Calculations on Rb2PdI6 (space group I4/m, tetragonal) with r²SCAN yield a formation energy of -1.05 eV/atom.
Calculations on CsRb3RhO4 (space group Cm, monoclinic) with HSE yield a volume of 22.6 Å³/atom.
Calculations on a (1 1 0) slab of MgLa2O4 (space group Cmce, orthorhombic) (12.5 Å film) with r²SCAN yield a surface energy of 1.41 J/m2.
With r²SCAN, we obtain for Ca2Pt4Zn3Sn (space group P-4m2) a density of states within about 0.4 eV of the Fermi level of 0.337 states/eV per atom.
With r2SCAN-L, we obtain for HfTiTe2 (space group P-62m) a density of states within about 0.4 eV of the Fermi level of 0.407 states/eV per atom.
Calculations on the (110) surface of Li2O (space group P42/mnm) (12.1 Å film) with HISS (remark: doubtful: it includes the strain energy of another functional's geometry) yield a surface energy of 0.73 J/m2.
Calculations on MnN (space group I4/m) with r²SCAN yield a formation energy of -0.13 eV/atom.
Calculations on La3RuTe (space group C2/m, monoclinic) with PET-OMat-S (machine-learned potential) yield a volume of 30.6 Å³/atom.
With BLYP, we obtain for Bi_{Y}× in Y2BiSbO8 (space group Cmmm, orthorhombic) (24-atom cell, from the pure elements) (remark: doubtful: it includes the strain energy of another functional's geometry) a formation energy of 7.07 eV.
Calculations on Rh_{Si} in Cr3Si-type Mo3Si (1 in 8) with r2SCAN+D3(BJ) yield a density of states within about 0.4 eV of the Fermi level of 0.497 states/eV per atom.
Calculations on Cu2ZnGeSe4 (space group Fmm2, orthorhombic) with r²SCAN (remark: doubtful: so small a gap may close between the k-points) yield an onset of strong absorption (10 per μm) of 1.248 eV, a reflectance at 589 nm of 24.26 %, a refractive index at 589 nm of 2.724, an extinction coefficient at 589 nm of 0.721, a refractive index at 193 nm of 2.367 and an extinction coefficient at 193 nm of 1.700.
With r²SCAN, we obtain for Fe_{Cu} in chalcopyrite CuBS2 (1 in 8) a lattice constant a of 4.988 Å, a lattice constant c of 9.049 Å, a mean distance from the doped site to its 4 nearest neighbours of 2.263 Å and a change in volume per atom of 0.192 %.